cubic Y2O3 (Ia-3), pair made of calcium incorporated on the yttrium sublattice and silicon incorporated on the yttrium sublattice (CaY–SiY), charge -1, spin 1/2, on the Y site with 6 O at a mean 2.28 Å and the Y site with 6 O at a mean 2.28 Å, about C1 symmetry, nucleus: Y with 6 O at 2.22 to 2.68 Å, 3.89 Å from the atom with the most spin / r²SCAN on HSE06 geometries (remark: hardly checked against measurements for such a metal; this charge is never the stable one; the orbital term is left out, and may be large; the isotropic part lacks core polarization) / ⁸⁹Y Fermi contact coupling a_iso: -61.6 MHz / ⁸⁹Y dipolar hyperfine coupling constant T (A∥ = A_iso + 2T): -5.35 MHz